Calculated properties

[r2SCAN + Landauer transport] Ag at the Σ3 (111)[1-10] symmetric tilt grain boundary in bcc Mo, substituting for Mo, 2.91 solute atoms per nm² (remark: this method missed its lab check on pure metals' clean boundaries; may not be converged): solute-induced increase in specific grain boundary resistance = 0.228 fΩ m², Sharvin-corrected specific resistance = 1.01 fΩ m², mean probability of electron backscattering at the interface = 55.1 %, Landauer conductance divided by cross-sectional area = 0.5430 ×10¹⁵ S/m²
[LDA + Landauer transport] Mn-decorated (10-12)[1-210] symmetric tilt grain boundary in hcp Ru, replacing Ru, 1.46 solute atoms per nm² (remark: the same calculation in r2SCAN missed its lab check on pure metals' clean boundaries; what a magnetic solute adds depends strongly on the functional; the functionals differ on the solute's moment; may not be converged; its magnetic state is unsure): solute-induced increase in specific grain boundary resistance = -0.010 fΩ m², Sharvin-corrected specific resistance = 0.529 fΩ m², mean probability of electron backscattering at the interface = 47.9 %, Landauer conductance divided by cross-sectional area = 0.9067 ×10¹⁵ S/m²
[LAK + Landauer transport] C at the asymmetric 35.4° grain boundary (1 -4 1)/(-11 -4 5) (Σ27) in fcc Cu, lowest-energy decoration found, 9.83 solute atoms per nm² (remark: the same calculation in r2SCAN missed its lab check on pure metals' clean boundaries; the solute changed the boundary's structure; a lower structure may exist): solute-induced increase in specific grain boundary resistance = 0.52 fΩ m², Sharvin-corrected specific resistance = 0.691 fΩ m², mean probability of electron backscattering at the interface = 43.8 %, Landauer conductance divided by cross-sectional area = 0.6340 ×10¹⁵ S/m²